With r2SCAN+rVV10, we obtain for Be on Mo's site in 2H-MoTe2 (space group P63/mmc) a Bader charge on Be for defect charge state q = -2 of 1.42 e.